{"compound": "KNaNbF6", "space_group": "C2/c", "method": "r²SCAN shifted to the HSE06 gap", "RI at 589 nm (5° from the c axis)": 1.42, "index of refraction for b-polarized light (589 nm)": 1.44, "refractive index (589 nm, nearly ⊥ bc plane)": 1.44}
{"compound": "CaV(PO4)2", "space_group": "C2/m", "method": "r²SCAN+U shifted to the HSE06 gap", "refractive index at 589 nm for light polarized at 15° to b": 1.84, "RI at 589 nm (23° from the c axis)": 1.84, "n(589 nm) at 20° from the a axis": 2.02}
{"compound": "BaTe", "space_group": "P63/mmc", "method": "r²SCAN shifted to the HSE06 gap + spin-orbit coupling", "n(E ⊥ c) at 589 nm": 2.51, "real part of the refractive index for E ∥ c at 589 nm": 2.54, "measured": "BaTe (Fm-3m): refractive index 2.44 (at 589 nm); BaTe (cubic, Fm-3m): refractive index 2.44 (at 589 nm, 298 K)"}
{"compound": "Na2TlReCl8", "space_group": "P2/m", "method": "r²SCAN+rVV10 shifted to the HSE06 gap", "index of refraction for b-polarized light (589 nm)": 1.70, "RI at 589 nm (42° from the c axis)": 0.31, "n(589 nm) at 40° from the a axis": 1.98}
{"compound": "Rb(H2S)(SH)", "space_group": "P-1", "method": "r²SCAN+rVV10 shifted to the HSE06 gap", "refractive index at 589 nm for light polarized at 33° to b": 1.74, "RI at 589 nm (7° from the c axis)": 1.82, "n(589 nm) at 44° from the a axis": 1.97}
{"compound": "Sr2AtO6H", "space_group": "P1", "method": "r²SCAN shifted to the HSE06 gap", "RI at 589 nm (31° from the c axis)": 1.92, "refractive index at 589 nm for light polarized at 28° to b": 1.98, "refractive index (589 nm, nearly ⊥ bc plane)": 2.05}
{"compound": "AgMgGaF6", "space_group": "P-31c", "method": "r²SCAN shifted to the HSE06 gap", "n(E ⊥ c) at 589 nm": 1.47, "real part of the refractive index for E ∥ c at 589 nm": 1.46}
{"compound": "Lu(CH3ON)2(HCO2)3", "space_group": "C2", "method": "r²SCAN shifted to the HSE06 gap", "n(589 nm) at 25° from the a axis": 1.60, "RI at 589 nm (44° from the c axis)": 1.65, "index of refraction for b-polarized light (589 nm)": 1.65}